First-principles data

With r2SCAN+D3, we obtain for Ti2PTeS [R3m] a total magnetic moment per atom of 0.00 μB/atom. Calculations on BiSb₃₁O₄₈ [P1, No. 1] with r2SCANh yield a calculated SOC-corrected band gap of 3.19 eV, a mass density of 5.77 g/cm^3 and a formation energy with respect to competing phases of 9 meV/atom. Calculations on the (011) face of IrN₃F₃ [P2₁2₁2₁, No. 19] with DFT (r2SCAN) (remark: on (011), next to F and Ir) yield a r2SCAN dissociative adsorption energy of H₂ (adjacent fragments) of -0.76 eV. Calculations on Cu8Cd15ZnIn7BS32 [P1] with r2SCANh yield a heat of formation of -0.73 eV per atom. With DFT (r2SCAN), we obtain for GdIn₃₁O₄₈ [P2, No. 3] a heat of formation of -1.90 eV per atom. Calculations on La₂BeGeO₆ [Fm-3m, No. 225] with DFT (r2SCAN) yield an ε_∞ (r2SCAN) of 4.74. Calculations on the (10-14) face of Li₃Ru₂IrAl₆ [P-3m1, No. 164] with DFT (r2SCAN) yield a γ_surf of 1.48 J/m2. Calculations on vaterite-type yttrium orthoborate [C2/c, No. 15] with hybrid DFT (HSE06) yield a calculated E_g (direct) of 7.20 eV. Calculations on CaYSc₄O₈ [Pmn2₁, No. 31] with DFT (r2SCAN) yield a heat of formation of -3.65 eV per atom. Calculations on YFeO3 [P63cm] with r2SCAN+U yield a heat of formation of -2.85 eV per atom. Calculations on the (001) face of Cd₅O₂(PO₄)₂ [P2₁/c, No. 14] with r2SCAN+rVV10 yield an ionization energy of 6.24 eV. With DFT (LDA), we obtain for Rh₄Be₃ [I4/mmm, No. 139] a shear modulus G of 131 GPa and a Young's modulus of 335 GPa. Calculations on Sr4Y6Si6O25 [P-6] with hybrid DFT (HSE06) yield a calculated E_g (direct) of 5.09 eV and a calculated SOC-corrected band gap of 5.09 eV. With r2SCAN+rVV10, we obtain for thallium trichloride [Pnnm, No. 58] a heat of formation of -0.91 eV per atom. When TlCl3 (monoclinic, C2/m) is measured, the formation enthalpy is -315.1 kJ/mol (298 K). Calculations on nitrogen replacing oxygen in BiAlWO₆ [P3, No. 143] with the study of a defect (r2SCAN, against HSE06's band edges) yield an E_form (mid-gap Fermi level, growth conditions favoring the defect) of 2.49 eV. Calculations on famatinite-type In₀.₇₅Ga₀.₂₅As with HSE06+D3 yield an average volume per atom of 25.9 Å³ per atom. With r2SCAN+U, we obtain for Zn₅Ni₂₄MnO₃₀ [C2/m, No. 12] a highest magnetic moment on any atom of 4.18 μB, a saturation magnetization of 0.00 T and an energy change from FM to the most stable non-FM ordering of -84 meV per magnetic atom. Calculations on Zr2AuN [P63/mmc] with DFT (r2SCAN) yield a bulk elastic modulus of 171 GPa. Calculations on CaY2ZrS6 [C2/m] with DD-r2SCANH with spin-orbit coupling yield a minimum direct energy gap less the fundamental gap with the dielectric-dependent hybrid DD-r²SCANH of 0.35 eV. Calculations on the (001) face of AgScZrTiTe₆ [P1, No. 1] with the study of adsorption in HSE06+D4 (starting from r2SCAN's structures) yield a ΔE_H* (HSE06+D4) of 0.97 eV, an adsorption energy E_ads of CO calculated using HSE06 with the D4 dispersion correction of -0.56 eV and a hydrogen adsorption energy minus CO adsorption energy from HSE06 with the D4 dispersion correction of 1.54 eV. Calculations on CsPa₃O₈ [Cmcm, No. 63] with r2SCAN+rVV10 yield a heat of formation of -3.46 eV per atom. Calculations on MgZr₄ [I4/m, No. 87] with DFT (r2SCAN) yield a heat of formation of 0.06 eV per atom. With DFT (r2SCAN), we obtain for InAlSiS4 [I222] a calculated E_g (direct) of 3.10 eV and a calculated SOC-corrected band gap of 3.04 eV. With r2SCAN+rVV10, we obtain for SrCa2SnTe4 [P4/mmm] a bulk elastic modulus of 41 GPa.